First-principles data

Q: What does r2SCAN with HSE06 band edges give for Ni2In on a SiGe(001) substrate (remark: this method failed its lab check)?
A: The barrier height ΦBn is 0.74 eV and the barrier height ΦBp is 0.30 eV.

Task: estimate the r2SCAN+rVV10 with HSE06 band edges result for a Fm-3m Cu(110)/F-43m InAs(110) stack (remark: this method failed a lab check: a barrier's change between two metals on one substrate).
Answer: barrier height ΦBn -0.48 eV and barrier height ΦBp 0.77 eV
As measured, Cu on InAs has a Schottky barrier for holes of 0.38 eV ((110) face, 80 K, p-type, atomically clean or etched surface).

Task: estimate the r2SCAN+rVV10 with HSE06 band edges result for Pm-3n V3Si(110) on Fm-3m K2S(111) (remark: this method failed a lab check: a barrier's change between two metals on one substrate).
Answer: barrier height ΦBn 0.38 eV and barrier height ΦBp 2.97 eV

Task: estimate the r2SCAN+rVV10 with HSE06 band edges result for a P213 PtAl(100)/P42/mnm RuIn3(001) stack (remark: this method failed a lab check: a barrier's change between two metals on one substrate).
Answer: barrier height ΦBn 0.46 eV and barrier height ΦBp 0.10 eV

Task: estimate the r2SCAN with hybrid band edges result for amorphous Si0.7Al0.3O1.85 on GaAs (remark: a learned potential made the glass; this method failed its lab check).
Answer: electron barrier height 3.763 eV and hole barrier height 3.944 eV

Task: estimate the r2SCAN with HSE06 band edges result for NbNi3 on diamond(110) (remark: this method failed its lab check).
Answer: barrier height ΦBn 4.20 eV and barrier height ΦBp 1.10 eV

Task: estimate the r2SCAN with HSE06 band edges result for Nb on GaP(110) (remark: this method failed a lab check: a barrier's change between two contacts on one III–V crystal; this method failed a lab check: a barrier's change between two nitrides or other such compounds on Si or Ge).
Answer: barrier height ΦBn 1.27 eV and barrier height ΦBp 0.96 eV

Q: What does r2SCAN with HSE06 band edges give for ZrCo on a 3C-SiC(110) substrate (remark: this method failed its lab check)?
A: The barrier height ΦBn is 0.17 eV and the barrier height ΦBp is 2.06 eV.

Task: estimate the r2SCAN with HSE06 band edges result for LaS on InAs(001) (remark: this method failed its lab check).
Answer: barrier height ΦBn -0.63 eV and barrier height ΦBp 0.88 eV

Task: estimate the r²SCAN result for As substituting for Si at the NiSi(010)/Si(001) interface (1.69×10¹⁴ cm⁻²) (remark: a nearly equal site gives another shift; an idealized interface; this method failed its lab check).
Answer: n-type Schottky barrier height 0.34 eV and SBH for holes 0.44 eV

Task: estimate the r2SCAN with HSE06 band edges result for HfIr3 on InAs(001) (remark: this method failed its lab check).
Answer: barrier height ΦBn -0.22 eV and barrier height ΦBp 0.47 eV

Task: estimate the r2SCAN with HSE06 band edges result for W on a F-terminated diamond(001) substrate (remark: this method failed its lab check).
Answer: barrier height ΦBn 0.97 eV and barrier height ΦBp 4.33 eV

Task: estimate the r2SCAN with HSE06 band edges result for YAu on an AlGaN2(0001) substrate (remark: this method failed its lab check).
Answer: barrier height ΦBn 2.21 eV and barrier height ΦBp 1.97 eV

Q: What does r2SCAN with HSE06 band edges give for Ni2Ge on a CdZnTe2(001) substrate (remark: this method failed a lab check: a barrier's change between two contacts on one III–V crystal; this method failed a lab check: a barrier's change between two nitrides or other such compounds on Si or Ge)?
A: The barrier height ΦBn is 0.83 eV and the barrier height ΦBp is 0.64 eV.

Task: estimate the r2SCAN with HSE06 band edges result for Ti2AlC on AlN(000-1) (remark: this method failed its lab check).
Answer: barrier height ΦBn 0.32 eV and barrier height ΦBp 5.29 eV

Task: estimate the r2SCAN with hybrid band edges result for amorphous Dy0.6Al0.4O1.5 on monolayer WS2 (remark: a learned potential made the glass; this method failed its lab check; 4f levels left out).
Answer: electron barrier height 2.93 eV and hole barrier height 1.237 eV

Task: estimate the r2SCAN with HSE06 band edges result for Zr5Si3 on Si(001), with segregated Ga (remark: this method failed its lab check).
Answer: barrier height ΦBn 0.33 eV and barrier height ΦBp 0.79 eV

Task: estimate the r2SCAN+rVV10 with HSE06 band edges result for Pm-3m MgAu(111) on P-3m1 Pr2O2S(0001) (remark: this method failed a lab check: a barrier's change between two metals on one substrate; 4f levels left out).
Answer: barrier height ΦBn 1.04 eV and barrier height ΦBp 2.84 eV

Q: What does r2SCAN with hybrid band edges give for amorphous Al0.7P0.3O1.31N0.33 on GaN (remark: a learned potential made the glass; this method failed a lab check: barrier for electrons)?
A: The electron barrier height is 3.023 eV.

Q: What does r2SCAN with HSE06 band edges give for YPt2 on a 6H-SiC(000-1) substrate (remark: this method failed its lab check)?
A: The barrier height ΦBn is 0.96 eV and the barrier height ΦBp is 1.95 eV.

Q: What does r2SCAN+rVV10 with HSE06 band edges give for Li(110) on AlF3(11−20) (rhombohedral trifluoride structure)?
A: The barrier height ΦBn is 2.31 eV.

Q: What does r2SCAN with HSE06 band edges give for ScPt on a 6H-SiC(0001) substrate (remark: this method failed its lab check)?
A: The barrier height ΦBn is 1.30 eV and the barrier height ΦBp is 1.61 eV.

Q: What does r2SCAN+rVV10 with HSE06 band edges give for a P63/mmc Be(10-10)/P43212 ZnP2(001) stack (remark: this method failed a lab check: a barrier's change between two metals on one substrate)?
A: The barrier height ΦBn is 0.94 eV and the barrier height ΦBp is 1.19 eV.

Q: What does r2SCAN+rVV10 with HSE06 band edges give for a R-3m Bi(01-12)/F-43m BAs(110) stack (remark: this method failed a lab check: a barrier's change between two metals on one substrate)?
A: The barrier height ΦBn is 1.59 eV and the barrier height ΦBp is 0.17 eV.